Computed values

crystal	symmetry	system	method	remark	result
Ag$_5$Pd$_4$	Immm	+1.5% biaxial strain parallel to (100)	PET-MAD-S 1.6 (machine-learned potential)	-	elastic strain energy 3.664 meV per atom; average of the two in-plane principal stresses (tension taken as positive) 2.421 GPa
Cd$_8$SeTe$_7$	Pmm2	lattice parameters set to Hg$_8$SeTe$_7$ values	LAK	-	hole eff. mass (directional harmonic avg.) 0.269 m₀
Mg$_4$O$_8$SiSn	P3m1	-	DFT-HSE06	-	computed E$_{gap}$ 4.84 eV
NbMoSe4	P-3m1	-1% uniaxial strain along [11-20]	rev-vdW-DF2	-	electronic density of states near the Fermi level (within about 0.4 eV) 0.414 states/eV per atom; elastic strain energy 1.032 meV per atom; applied uniaxial stress (σ > 0 for tension) -1.463 GPa
NiMoCl6	R-3	-	SOGGA	-	electronic density of states near the Fermi level (within about 0.2 eV) 0.439 states/eV per atom; maximum spin magnetic moment on a single atom 1.204 μB
Al$_4$Co$_5$Ga	P4/mmm	-	LAK	-	computed E$_{gap}$ 0.00 eV
F$_6$MgZn$_2$	P$\bar{3}$1m	-	DFT-r2SCAN	-	volume 11.1 A^3/atom
C$_2$Si$_5$Sn	Pmm2	-	PET-OMAD-S (machine-learned potential)	-	lowest ω$_{opt}$(Γ) (< 0 if imaginary) 54.18 cm-1
S$_2$Se$_2$SnTi	P$\bar{3}$m1	-	DFT (LDA)	doubtful: the gap is so narrow that the bands may be crossed or inverted	computed min. direct gap 0.233 eV
CCl$_2$Se$_4$	Pna2$_1$	-	DD-r2SCANH	-	computed E$_{gap}$ 2.92 eV
Fr$_3$Lu$_2$S$_6$Y	C2/m	under 4 GPa	DD-r2SCANH	-	computed E$_{gap}$ 3.45 eV
HfMo$_2$Si$_4$Zr$_3$	Imma	-	DFT-HSE06	-	computed E$_{gap}$ 0.00 eV